According to ωB97M-V/SMD//B3LYP-D4, H3PO4-mediated Si–O bond hydrolysis in Si(OSiH3)2(OH)–OH (SiO2 cluster model) in water (microsolvated by 3 extra waters, 1 mol/L etchant, associative route) (remark: this method missed its lab check) has an electronic energy of the reactant complex relative to the separated reactants of -58.5 kJ/mol, an electronic energy of the first transition state relative to the separated reactants (Si-O forms) of -12.5 kJ/mol, an electronic energy of the intermediate relative to the separated reactants (adduct) of -14.1 kJ/mol, an electronic energy of the second transition state relative to the separated reactants (Si-O breaks and 2 H transfers) of 18.7 kJ/mol and an electronic energy of the product complex relative to the separated reactants of -45.3 kJ/mol.
At the r2SCAN molecular dynamics level, the recoil ejection of F from the surface of Si(110), with one H on each top Si atom, then modified (H replaced by F: 4.8 per nm²) (kick along the outward normal to the F atom, which has 1 F-Si bond to the surface and lies 0.01 Å below the highest atom, 1.25 nm² cell at 0 K, one trajectory after a recoil of 7.096 eV) shows a rise of the F (at 6.57 fs) of 0.54 Å, a rise of the F (at 14.18 fs) of 1.06 Å, a rise of the F (at 23.05 fs) of 1.57 Å, a rise of the F (at 33.55 fs) of 2.04 Å, a rise of the F (at 47.05 fs) of 2.53 Å and a rise of the F (at 63.55 fs) of 3.03 Å.
At the rev-vdW-DF2 level, a bilayer of MoSiGeN4 (N-Ge-N-Mo-N-Si-N from the bottom) on MoSiGeN4 (N-Si-N-Mo-N-Ge-N from the bottom) in AbBcBbA BcCaCcB stacking (anion positions in capital letters, lowest atomic plane first) (remark: not checked against measurements) shows a theoretical band gap of 1.19 eV.
According to HSE06 ΔSCF on r2SCAN geometries, a F-for-O substitution neighboring a N-for-O substitution in zircon (ZrSiO4) (charge 0, atom: F with 1 Si at 1.71 Å and 2 Zr at 2.24 to 2.59 Å, part of the defect) (remark: such values missed their lab check, which had only other elements) has a core-level F 1s binding-energy shift (relative to F on O's site at charge +1) of -0.89 eV.
According to r2SCAN with a full core hole, an O atom (of a hydroxyl; neighbours Zn at 2.01 Å (which has 4 O), Zn at 2.03 Å (4 O), In at 2.19 Å (6 O); H at 1.004 Å; 1.0 Å from the defect) at interstitial H (charge +1; as a hydroxyl; nearest metals Zn at 2.4 Å, Zn at 2.4 Å, In at 2.6 Å, Zn at 2.7 Å and In at 2.9 Å) in amorphous phase of InGaZnO4 (3 K/ps quench) (smeared by 1 eV, energy axis anchored to the peak position measured for ZnO) (remark: not checked against measurements; a learned potential made the glass) has a peak cross-section of the O K-edge absorption (the only peak) of 1.61 Mb.
According to PBEsol on r2SCAN geometries, Si on Ru's site in amorphous Ru50Ti50 (mean over sites) (remark: not checked against measurements; a learned potential made the glass) has a substitution energy (against bulk Si and bulk Ru) of -1.17 eV.
According to r2SCAN ΔSCF on r2SCAN+rVV10 geometries, a C atom (bonded to H and 2 C, and to 2 Mo of the surface) of intact adsorbed Mo(C6H6)2 on bare Mo(110) (coverage 0.89 per nm²) (remark: its lab check passed, but had no case like this; partly dissociated, with a bond stretched by over 18%) has a core-level C 1s binding energy (from the Fermi level, calibrated to one measured line) of 284.50 eV.
According to HSE06, V_Si near the interface of Al2O3 on the 4H polytype of SiC, (0001) face (interface 1: Al2O3 on the (0001) Si-polar face of 4H-SiC, site 3.3 Å into the 4H-SiC, 4 C neighbours) (remark: one site in one model; the defect moves or rebonds away from this site) has a net spin moment (charge state +1) of 1 μB, a shortest distance across the vacancy, C-C (charge state +1) of 1.56 Å and a largest Hirshfeld spin of one atom, on C (charge state +1) of 0.48 μB.
At the rev-vdW-DF2 level, the reaction Al(N(CH3)2)3* + CoCl2* → Al(N(CH3)2)3Cl* + CoCl* on Al/Co-terminated CoAl(110) (remark: this method missed its lab check; the program warned about an electronic state; the barrier may be far too high, as the path may not begin at the reactant's lowest pose) shows an activation barrier from the separately adsorbed reactants of 0.88 eV.
At the RPBE level, a single Nb adatom on Ag(100) (remark: the same calculation in r2SCAN+rVV10 missed its lab check on barriers) shows a hopping diffusion barrier in the easiest direction of 0.591 eV and a barrier for exchange with a surface atom of 0.349 eV.
According to DD-PBE0 on HSE06 geometries, antisite P on the In sublattice neighboring antisite P on the In sublattice in zinc-blende indium(III) phosphide in F-43m (charge -1, spin 1/2, about C1 symmetry, nucleus: In with 4 P at 2.55 to 2.58 Å, 3.83 Å from the atom with the most spin) (remark: this charge is never the stable one) has a net spin on the atom (in its Voronoi cell) of 0.020 electrons.
At the LAK ΔSCF on r2SCAN geometries level, an O atom (neighbours Zn at 1.90 Å (which has 5 O), Zn at 1.94 Å (4 O), Zn at 1.95 Å (4 O)) in amorphous Ga-Zn oxide (Ga:Zn = 1:1) (defect-free, quenched sample 5) (remark: not checked against measurements; a learned potential made the glass) shows a core-level O 1s binding-energy shift (relative to its element's mean in the defect-free film) of -0.84 eV.
According to r2SCAN on r2SCAN+rVV10 geometries, a Ga atom (in C2H6Ga; bonded to 2 C, and to 4 Ta of the surface) of the adsorbed product of the step GaMe3 → GaMe2* + Me* on pristine Ta(110) (areal coverage of 0.81 per square nanometer) (remark: the product may have lower forms) has a Bader charge of Ga (ground state) of 0.33 e, a Bader charge of Ga (with the core hole, counting its charge) of 0.20 e and an adsorbate's gain of Bader electrons with the core hole (which overstates the charge transfer) of 1.04.
According to ωB97X-D3(BJ), gaseous Sn(OEt)4 (name: tetraethoxotin) has a Hirshfeld charge on the Sn atom of 0.74 e and a Hirshfeld charge on each ethoxo ligand of -0.18 e.
At the PW6B95-D3(BJ)//ωB97X-D3(BJ) (ωB97X-V for some structures) level, the gas-phase reaction WCl5 + cyclo[OSiH2OSiH2OSiH2OSiH2] → W(OSiH2OSiH2OSiH2OSiH2Cl)Cl4 (second reactant: a molecular model of a siloxane ring of four Si; surface modeled: silica) (remark: not checked against measurements; strong spin-orbit coupling is left out) shows an activation enthalpy at 298 K (from separated reactants, doublet path) of 14.7 kJ/mol.
According to LAK on r2SCAN geometries, an O atom (bonded to 2 In and 2 Zn; 2.63 Å from the defect) at an O vacancy (charge 0; the missing O was bonded to 4 In; nearest metals In at 1.4 Å, In at 2.0 Å, In at 2.4 Å, In at 2.5 Å and Zn at 3.3 Å) in amorphous ternary oxide containing indium and zinc in a mole ratio of 1 to 1 (remark: such values missed their lab check; a learned potential made the glass) has a quadrupole coupling C_Q of ¹⁷O of 1.94 MHz.